{"formula": "the reaction Ti(CH3)2Cp2* → Ti(CH3)2(Cp)* + (Cp)* on Si-terminated C54-TiSi2(111) precovered with 5.5 I per nm²", "case": "1.82 nm² cell", "xc": "RPBE//rev-vdW-DF2", "remark": "the surface itself rearranges; DFT didn't follow the whole path; the reactant is unbound in this method, so this means little", "reaction barrier measured from the adsorbed reactant [eV]": 2.07}
{"formula": "reaction VOCl3(g) + Si2Cl6(g) → VO(SiCl3)Cl2(g) + SiCl4(g)", "xc": "CCSD(T)//ωB97X-D3(BJ)", "remark": "not checked against measurements; a species has a lower, rearranged form", "298 K reaction enthalpy [kJ/mol]": 9.6}
{"formula": "CdTe (cadmium telluride)", "case": "cadmium-site gadolinium", "xc": "HSE06 + a hydrogenic model with r2SCAN's band mass", "remark": "spin-orbit coupling matters here, and is left out; this method missed its lab check; 4f levels left out", "trap level Et − Ev (1+/0) [eV]": 1.56, "trap depth Ec − Et (1+/0) [eV]": 0.01}
{"formula": "a-Ga-Zn-O (cation ratio Ga:Zn = 1:1)", "case": "Ga atom (bonded to 4 O; 3.34 Å from the defect) at an O vacancy (charge +2; the missing O was bonded to 2 Ga and 1 Zn; nearest metals Ga at 2.0 Å, Ga at 2.1 Å, Zn at 2.5 Å, Ga at 3.3 Å and Ga at 3.4 Å)", "xc": "HSE06 on r2SCAN geometries", "remark": "such values missed their lab check; a learned potential made the glass", "⁷¹Ga quadrupolar coupling constant C_Q [MHz]": 17.7}
{"formula": "c-BN", "case": "boron-site zinc, charge 0, spin 1/2, about C3v symmetry, nucleus: Zn with 4 N at 1.80 to 1.86 Å, part of the defect, 1.86 Å from the atom with the most spin", "xc": "r2SCAN on HSE06 geometries", "remark": "the isotropic part lacks core polarization", "isotropic hyperfine coupling constant of ⁶⁷Zn [MHz]": -30.2, "Zn-67 anisotropic HFCC A_dip (A∥ = A_iso + 2A_dip) [MHz]": 15.6}
{"formula": "GaN (gallium nitride)", "case": "gallium-site zinc neighboring gallium-site tin, charge 0, atom: Sn with 4 N at 2.02 to 2.05 Å, part of the defect", "xc": "HSE06 ΔSCF on r2SCAN geometries", "remark": "such values missed their lab check, which had only other elements", "Sn 3d BE shift referenced to the tin-on-gallium defect with charge +1 [eV]": -0.50}
{"formula": "low-cristobalite SiO2 (101) facet terminated by single silanols at 4.9/nm²", "case": "O atom (in C6H16HfN2O; bonded to Hf; accepting 2 H bonds from O) of the adsorbed product of the step O-Hf(NEtMe)3* + O → O-HfO(NEtMe)2* + NEtMe (earlier: Hf(NEtMe)4 binds at O-H and loses NEtMe as HNEtMe), coverage 0.61 × 10¹⁴ cm⁻²", "xc": "r2SCAN ΔSCF on r2SCAN+rVV10 geometries", "remark": "not checked against measurements; the product may have lower forms", "O 1s binding energy shift relative to O bonded to 2 H in gas-phase H2O [eV]": -5.00, "O 1s XPS shift due to initial-state effects, relative to O with 2 bonded H neighbors in H2O vapor [eV]": -1.26, "O 1s BE shift due to final-state effects, referenced to O with 2 bonded H neighbors in H2O vapor [eV]": -3.74}
{"formula": "initially clean α-Al2O3(1-102) surface with 8.2 O atoms per nm² each replaced by 2 F", "case": "cell area 1.22 nm²", "xc": "r2SCAN+rVV10", "remark": "a rebuilt layer, which a real surface needn't reach; from a provisional projection", "bond-averaged F-Al ICOHP for added F atoms with Al coordination number 2 [eV]": -5.15, "mean BO(F–Al) by ICOBI, added F bonded to 2 Al": 0.38}
{"formula": "CdSe", "sg": "F-43m", "case": "cleavage on the (100) plane, cut between atomic planes 1.53 Å apart, with Se outermost on one side and Cd on the other", "xc": "DFT-r2SCAN", "cohesive stress at a rigid separation of 0.15 Å [GPa]": 4.82, "cohesive stress at a rigid separation of 0.3 Å [GPa]": 8.81, "cohesive stress at a rigid separation of 0.45 Å [GPa]": 11.9, "cohesive stress at a rigid separation of 0.6 Å [GPa]": 14.1, "cohesive stress at a rigid separation of 0.8 Å [GPa]": 15.7, "cohesive stress at a rigid separation of 0.97 Å [GPa]": 16.1}
{"formula": "Si–N bond cleavage in Si(NH2)(OH)2-NHSiH3 (a silicon nitride cluster model) by HF2⁻ with NH4⁺ in aqueous solution", "case": "associative reaction path, 1 M etchant as a preformed complex, 3 added explicit waters", "xc": "LC-ωPBE-D3(BJ)/SMD//B3LYP-D4", "remark": "this method missed its lab check", "ΔG of the reactant complex vs. separated reactants (25 °C) [kJ/mol]": -4.4, "Gibbs free energy of the first transition state (Si-F bond formation) relative to the separated reactants at 25 °C [kJ/mol]": 21.6, "relative free energy ΔG of the adduct IM1 at 25 °C (separated reactants taken as zero) [kJ/mol]": -26.9, "ΔG of TS2 vs. separated reactants (H transfer, 25 °C) [kJ/mol]": 18.7, "free energy of intermediate 2 (an adduct) with respect to the isolated reactants at 25 °C [kJ/mol]": -5.0, "ΔG‡ for H transfer via TS3 measured from the separated reactants at 25 °C [kJ/mol]": 5.6}
{"formula": "clean m-HfO2(001)", "case": "C atom (bonded to 3 H and Al; one of 2 alike) of intact adsorbed AlMe2(OiPr), coverage 0.95 × 10¹⁴ cm⁻²", "xc": "r2SCAN+rVV10", "remark": "the surface is metastable, as it has a lower form; at best metastable, as a reacted form is lower; a bond of the surface opens", "length of the shortest carbon–hydrogen bond [Å]": 1.09, "largest bonded C–H distance [Å]": 1.10, "C–Al bond length [Å]": 1.95, "z − z(top heavy atom of the adsorbate-free surface) [Å]": 2.9}
{"formula": "clean Ir(111) surface", "case": "band of the symmetric C-H stretch of CH3 bonded to Ir (one mode per cell) at the reacting site after the step GaMe3 → GaMe2* + Me*, simulation cell of 1.0 nm²", "xc": "r2SCAN+rVV10", "remark": "such values missed their lab check in r2SCAN+rVV10; the product may have lower forms", "wave number (harmonic) [cm⁻¹]": 2991, "anharmonic frequency (Morse estimate) [cm⁻¹]": 2859, "harmonic frequency with H replaced by D [cm⁻¹]": 2139}